Calculated properties

Compound	Symmetry	Case	Functional	Result
hexagonal TiNbB4	P6/mmm	-	r2SCAN meta-GGA	DOS near E_F (about ±0.4 eV) 0.237 states/eV per atom
tetragonal Ru2ZnSi	P4/mmm	point defect Fe_Ru, 25% Fe	DFT (PBEsol)	DOS near E_F (about ±0.4 eV) 0.763 states/eV per atom; spin polarization near the Fermi level -41.02 %; total magnetization of the cell 1.86 μB; largest atomic spin magnetic moment 1.457 μB
orthorhombic TiTaAg3Al3	Pmm2	-	DFT (PBEsol)	DOS near E_F (about ±0.4 eV) 0.737 states/eV per atom
triclinic Si2CGe	P1	point defect As_Ge (site 3 of 3), 1 in 6	SCAN	DOS near E_F (about ±0.4 eV) 0.200 states/eV per atom